Calculated properties

Calculations on H2O adsorbed on a full inhibitor layer of chlorotrimethylsilane (bound by SiMe3Cl → SiC3H9* + Cl*; 2.0 per nm²) on bare W(110) (1.48 nm² cell) with transition-state theory on optB88-vdW//r2SCAN+rVV10 (remark: r2SCAN+rVV10 missed its lab check on layers' densities and losses; includes a rearrangement of the surface) yield a Arrhenius activation energy of molecular desorption (250 °C) of 0.46 eV, a log10 of the rate constant of molecular desorption in s⁻¹ (150 °C) of 10.5, a log10 of the rate constant of molecular desorption in s⁻¹ (250 °C) of 11.5, a log10 of the rate constant of molecular desorption in s⁻¹ (350 °C) of 12.2 and a log10 of the rate constant of molecular desorption in s⁻¹ (450 °C) of 12.7.
With transition-state theory on HSE06-D3(BJ)//r2SCAN+rVV10, we obtain for 3-hexyne adsorbed on AlN(0001) with 75% of the surface Al atoms bearing NH2 and 25% bearing NH3 (supercell area of 1.00 nm²) (remark: not checked against measurements; the polar slab has an unscreened field) a Arrhenius activation energy of molecular desorption (250 °C) of 0.44 eV, a log10 of the rate constant of molecular desorption in s⁻¹ (150 °C) of 11.4 and a log10 of the rate constant of molecular desorption in s⁻¹ (250 °C) of 12.5.
With transition-state theory on r2SCAN+rVV10, we obtain for (tert-butyl)phosphine adsorbed on amorphous SiO2 with 4.1 OH per nm² (1.45 nm² cell) (remark: not checked against measurements; one patch of a glass that a learned potential made; the slab has a lower form) a Arrhenius activation energy of molecular desorption (250 °C) of 0.73 eV, a log10 of the prefactor of molecular desorption in s⁻¹ (250 °C) of 16.7, a log10 of the rate constant of molecular desorption in s⁻¹ (150 °C) of 8.0, a log10 of the rate constant of molecular desorption in s⁻¹ (250 °C) of 9.7, a log10 of the rate constant of molecular desorption in s⁻¹ (350 °C) of 10.8 and a log10 of the rate constant of molecular desorption in s⁻¹ (450 °C) of 11.6.
With transition-state theory on HSE06-D3(BJ)//r2SCAN+rVV10, we obtain for tetrakis(dimethylamido)zirconium adsorbed on amorphous Si3N4, surface groups: 4.3 NH2/nm² + 4.3 NH/nm² (supercell area of 1.16 nm²) (remark: not checked against measurements; one patch of a glass that a learned potential made; the slab has a lower form) a Arrhenius activation energy of molecular desorption (250 °C) of 1.21 eV, a log10 of the rate constant of molecular desorption in s⁻¹ (150 °C) of 6.4, a log10 of the rate constant of molecular desorption in s⁻¹ (250 °C) of 9.2, a log10 of the rate constant of molecular desorption in s⁻¹ (350 °C) of 11.0 and a log10 of the rate constant of molecular desorption in s⁻¹ (450 °C) of 12.4.
With transition-state theory on r2SCAN+rVV10, we obtain for bis(ethylcyclopentadienyl)ruthenium adsorbed on a full inhibitor layer of 1-hexyne (bound by BuCCH → C6H9* + ½ H2; 6.1 per nm²), less one molecule per cell, on clean Cu(111) surface (supercell area of 1.48 nm²) (remark: not checked against measurements; with estimated vibrations) a Arrhenius activation energy of molecular desorption (250 °C) of 0.62 eV, a log10 of the prefactor of molecular desorption in s⁻¹ (250 °C) of 18.2, a log10 of the rate constant of molecular desorption in s⁻¹ (150 °C) of 10.8 and a log10 of the rate constant of molecular desorption in s⁻¹ (250 °C) of 12.2.
With transition-state theory on optB88-vdW//r2SCAN+rVV10, we obtain for H2O adsorbed on a full inhibitor layer of acetylacetone (enol) (bound by Hacac + OH* → C5H7O2* + H2O; 2.8 per nm²) on Cu2O(100) with 5.6 bridging OH per nm² (a model of copper's native oxide) (1.43 nm² cell) (remark: r2SCAN+rVV10 missed its lab check on layers' densities and losses) a Arrhenius activation energy of molecular desorption (250 °C) of 0.39 eV, a log10 of the rate constant of molecular desorption in s⁻¹ (150 °C) of 11.7 and a log10 of the rate constant of molecular desorption in s⁻¹ (250 °C) of 12.6.
With transition-state theory on HSE06-D3(BJ)//r2SCAN+rVV10, we obtain for tetrakis(dimethylamido)hafnium adsorbed on a full inhibitor layer of (dimethylamino)trimethylsilane (bound by SiMe3(NMe2) + H* → SiC3H9* + C2H7N; 3.4 per nm²), less one molecule per cell, on a-InGaZnO4 (6.9 OH/nm²) (supercell area of 1.16 nm²) (remark: not checked against measurements; one patch of a glass that a learned potential made; the slab has a lower form; with estimated vibrations) a Arrhenius activation energy of molecular desorption (250 °C) of 0.77 eV, a log10 of the rate constant of molecular desorption in s⁻¹ (150 °C) of 9.9, a log10 of the rate constant of molecular desorption in s⁻¹ (250 °C) of 11.7 and a log10 of the rate constant of molecular desorption in s⁻¹ (350 °C) of 12.9.
Calculations on tetrakis(dimethylamido)hafnium adsorbed on a full inhibitor layer of acetylacetone (enol) (bound by Hacac + OH* → C5H7O2* + H2O; 3.6 per nm²), less one molecule per cell, on a-Al2O3 (7.2 OH/nm²) (supercell area of 1.11 nm²) with transition-state theory on optB88-vdW//r2SCAN+rVV10 (remark: not checked against measurements; one patch of a glass that a learned potential made; the slab has a lower form; with estimated vibrations) yield a Arrhenius activation energy of molecular desorption (250 °C) of 0.96 eV, a log10 of the rate constant of molecular desorption in s⁻¹ (150 °C) of 7.6, a log10 of the rate constant of molecular desorption in s⁻¹ (250 °C) of 9.9 and a log10 of the rate constant of molecular desorption in s⁻¹ (350 °C) of 11.3.